DFT results

Q: What does r2SCAN ΔSCF on r2SCAN+rVV10 geometries give for a surface Si atom (bonded to 3 Si, and to O of the adsorbate; 1.1 Å below the adsorbate-free surface's top heavy atom) beside reacted MoO2Cl2 (split into ClMoO2 (on Si) and Cl (on Si)) on (2×2) adatom and rest-atom reconstruction of bare Si(111) (θ = 0.65 nm⁻²) (remark: its lab check passed, but had no case like this; the real surface's full reconstruction is left out; other products may be lower; less sure, as electrons probably drifted into a level that the hole pulls down)?
A: The BE(Si 2p3/2) relative to E_vac of the surface prior to adsorption (single-line experimental calibration) is 104.96 eV, the silicon 2p3/2 core-electron binding energy shift (ΔCEBE) from the same level in the substrate is 0.89 eV and the relaxation contribution to the Si 2p3/2 chemical shift with respect to the substrate peak is 0.23 eV.

Q: What does r2SCAN ΔSCF on r2SCAN+rVV10 geometries give for a Si atom (bonded to 3 C and N; one of 2 alike) of intact adsorbed SiMe3(NHSiMe3) on uncovered (100) face of Si0.5Ge0.5, reconstructed into asymmetric dimers with primitive (2×2) periodicity (θ = 0.82 nm⁻²) (remark: its lab check passed, but had no case like this; one random arrangement of the alloy)?
A: The BE(Si 2p3/2) relative to E_vac of the surface prior to adsorption (single-line experimental calibration) is 106.53 eV, the silicon 2p3/2 core-electron binding energy shift (ΔCEBE) from the same level in the substrate is 2.32 eV, the ΔBE_initial(Si 2p3/2) vs. substrate peak is 0.71 eV and the relaxation contribution to the Si 2p3/2 chemical shift with respect to the substrate peak is 1.61 eV.